Calculated properties

formula	case	theory	remark	result
one B atom on free-standing pristine monolayer 1H-WSe2	-	HSE06-D3(BJ) on r²SCAN+rVV10 geometries	r2SCAN+rVV10 missed the one such barrier measured; bonds of the sheet break open; the top is no saddle, but the path's highest minimum; partly strain, at r2SCAN+rVV10's lattice constant	energy relative to the free atom (at the transition state for passing through) -2.08 eV
one O atom on free-standing graphene with a divacancy whose 4 rim atoms are replaced by O	-	r²SCAN+rVV10	r2SCAN+rVV10 missed the one such barrier measured; bonds of the sheet break open; changing places with one of the sheet's atoms may be far easier; changing places with one of the sheet's atoms is probably far easier	energy relative to the free atom (at the transition state for passing through) -1.79 eV; energy relative to ½ O2 (at the transition state for passing through) 1.01 eV; energy relative to an adatom on the pristine sheet (at the transition state for passing through) 0.00 eV
single Br atom on free-standing monolayer 1H-MoS2 with O substituting one S in the top layer	-	RPBE-D3(0) on r²SCAN+rVV10 geometries	r2SCAN+rVV10 missed the one such barrier measured; bonds of the sheet break open; new bonds form within the sheet; partly strain, at r2SCAN+rVV10's lattice constant	energy relative to the free atom (at the transition state for passing through) 7.99 eV; energy relative to ½ Br2 (at the transition state for passing through) 9.11 eV; energy relative to an adatom on the pristine sheet (at the transition state for passing through) 8.71 eV
single Cr atom on a free-standing 1H-MoS2 sheet one layer thick, with one S vacancy on its upper face, stretched 4% biaxially	-	RPBE on r²SCAN+rVV10 geometries	the same calculation in r2SCAN+rVV10 missed its lab check; the top is a crossing of two electronic states	energy relative to the free atom (at the transition state for passing through) 0.04 eV; energy relative to an adatom on the pristine sheet (at the transition state for passing through) 1.23 eV
one Si atom on a free-standing hexagonal BN monolayer with one N atom and its three nearest neighbours removed and each of the 6 pore-edge atoms saturated by one H	-	r²SCAN+rVV10	not checked against measurements; roughly relaxed, and needn't be a minimum or a saddle	energy relative to the free atom (held at the neck of the widest channel) 0.80 eV
one Se atom on free-standing graphene with a single C vacancy whose 3 rim atoms are replaced by N	-	rev-vdW-DF2 on r²SCAN+rVV10 geometries	r2SCAN+rVV10 missed the one such barrier measured; bonds of the sheet break open; partly strain, at r2SCAN+rVV10's lattice constant	energy relative to the free atom (at the transition state for passing through) 1.62 eV
single Sc atom on suspended single-layer 1T-TiS2 with one V_S in the top face	-	RPBE on r²SCAN+rVV10 geometries	the same calculation in r2SCAN+rVV10 missed its lab check	energy relative to the free atom (at the transition state for passing through) -3.68 eV; energy relative to an adatom on the pristine sheet (at the transition state for passing through) 1.86 eV
single O atom on free-standing single-layer 1H-WSe2 with a monovacancy in the upper Se plane	-	HSE06-D3(BJ) on r²SCAN+rVV10 geometries	r2SCAN+rVV10 missed the one such barrier measured; the highest hop lies on one face, not in the crossing; partly strain, at r2SCAN+rVV10's lattice constant	energy relative to the free atom (at the transition state for passing through) -0.51 eV; energy relative to ½ O2 (at the transition state for passing through) 2.17 eV; energy relative to an adatom on the pristine sheet (at the transition state for passing through) 1.66 eV
single Hf atom on free-standing ML 1H-MoSe2 with a pair of nearest-neighbour vacant Se columns	-	RPBE on r²SCAN+rVV10 geometries	the same calculation in r2SCAN+rVV10 missed its lab check	energy relative to the free atom (at the transition state for passing through) -4.80 eV; energy relative to an adatom on the pristine sheet (at the transition state for passing through) -3.33 eV
one F atom on free-standing graphene with a divacancy whose 4 rim atoms are replaced by O	-	r²SCAN+rVV10	not checked against measurements; roughly relaxed, and needn't be a minimum or a saddle	energy relative to the free atom (held at the neck of the widest channel) 1.64 eV
single Cs atom on suspended single-layer 1T-ZrS2 with one V_S in the top face	-	RPBE on r²SCAN+rVV10 geometries	the same calculation in r2SCAN+rVV10 missed its lab check	energy relative to the free atom (at the transition state for passing through) 2.83 eV; energy relative to an adatom on the pristine sheet (at the transition state for passing through) 5.50 eV
one Ga atom on free-standing monolayer 1H-MoTe2 with one Mo vacancy	-	rev-vdW-DF2 on r²SCAN+rVV10 geometries	the same calculation in r2SCAN+rVV10 missed its lab check; the highest hop lies on one face, not in the crossing	energy relative to the free atom (at the transition state for passing through) -1.90 eV; energy relative to an adatom on the pristine sheet (at the transition state for passing through) -0.66 eV
one N atom on an unsupported h-BN monolayer with a 21.8° misorientation tilt boundary of five- and seven-membered rings bearing B–B bonds	relaxed defect not equivalent on both faces, the upper face chosen by convention	RPBE-D3(0) on r²SCAN+rVV10 geometries	r2SCAN+rVV10 missed the one such barrier measured; bonds of the sheet break open; changing places with one of the sheet's atoms may be far easier; partly strain, at r2SCAN+rVV10's lattice constant	energy relative to the free atom (at the transition state for passing through) -1.59 eV; energy relative to ½ N2 (at the transition state for passing through) 3.44 eV; energy relative to an adatom on the pristine sheet (at the transition state for passing through) -1.17 eV